Calculated properties

wurtzite boron phosphide(11-20) surface, d_slab = 14.4 Å | PBE | mean distance to the nearest neighbour 1.933 Å | distance between the film's outermost nuclei 12.90 Å | shortest distance between two atoms 1.863 Å
WNbS₃Se [P1], Br-on-Se substitution (next to 2 Nb and 1 W), 1/4 substitution | PET-MAD-S 1.6 (machine-learned potential) (remark: doubtful: it includes the strain energy of another functional's geometry) | substitution energy -0.31 eV
rubidium indium telluride (RbInTe₂) [I4/mcm], (101) slab, d_slab = 11.3 Å | LDA | ionization energy 4.89 eV
tantalum niobium telluride (TaNbTe₄) [P-6m2], neutral missing Te atom (next to 3 Nb), simulation box of 24 atoms | PBE+D3(BJ) | mean outward shift of the defect site's first shell of neighbours 0.254 Å | largest shift of a host atom 0.443 Å